a shorted capacitor of polar (Pca21) Hf0.5Zr0.5O2 (001) between Mo(110) electrodes, 8 cation planes thick, ordered alloy, bcc Mo strained to fit the film, abrupt single-domain model, polarization counted from cubic fluorite, with Y in place of all the outermost cations and 1/2 O removed for each outermost cation at its top interface, polarized toward the top interface, at the interface that the polarization points away from | r²SCAN+rVV10 (remark: not checked against measurements) | areal density of contacts between oxygen in the film and molybdenum in the electrode: 18.9 per nm² | minimum O(film)–Mo(electrode) interatomic distance d_min: 2.08 angstrom | average O(film)–Mo(electrode) bond length: 2.19 angstrom | areal density of contacts between zirconium in the film and molybdenum in the electrode: 13.9 per nm² | minimum Zr(film)–Mo(electrode) interatomic distance d_min: 2.93 angstrom | average Zr(film)–Mo(electrode) bond length: 3.39 angstrom